| Crystal | Symmetry | Case | Method | Remark | Result |
|---|---|---|---|---|---|
| gaseous Ta(NtBu)(NEt2) | - | name: (tert-butylimido)(diethylamido)tantalum | ωB97M-V//ωB97X-D3(BJ) | - | Ta 5d character of the excess-electron orbital in the relaxed anion 90 %; Ta 6s character of the excess-electron orbital in the relaxed anion 6 %; rms radius of the added electron's orbital at the anion equilibrium geometry 1.5 Å |
| Ge | - | Co_i center | r2SCAN | a lower state may be missing | unpaired-electron count n_unp at a net charge of +1 2; unpaired-electron count n_unp at a net charge of 0 1; Co site-projected magnetic moment inside the PAW augmentation sphere, defect charge +1 1.78 μB; Co site-projected magnetic moment inside the PAW augmentation sphere, defect charge 0 1.15 μB |
| NiAl | Pm-3m | freestanding 0.42-nm-diameter nanowire oriented along the [111] direction, 6 atoms per unit cell, composition Al3Ni3 | r2SCAN | - | g(EF), electronic density of states per atom at the Fermi level 0.527 states/(eV atom) |
| amorphous WO3 with 4.1 OH per nm² (a model of tungsten's native oxide) | - | reaction Ru(cymene)(chd) → Ru(cymene)* + chd (Ru(cymene)(chd) = (1,3-cyclohexadiene)(p-cymene)ruthenium), 1.46 nm² cell, gas at 10 Pa | transition-state theory on r2SCAN+rVV10 | this method missed its lab check on sticking probabilities; a lower path may exist; an electron probably moves on adsorption; an upper limit; from a constrained structure, not a true saddle; one patch of a glass that a learned potential made; the adsorbed molecule is an ion; with estimated vibrations | log10 of the site-normalized net reaction rate in s⁻¹ at 150 °C, with competing channels neglected -10.5; log10 of the site-normalized net reaction rate in s⁻¹ at 250 °C, with competing channels neglected -8.7; log10 of the site-normalized net reaction rate in s⁻¹ at 350 °C, with competing channels neglected -7.5; log10 of the site-normalized net reaction rate in s⁻¹ at 450 °C, with competing channels neglected -6.6 |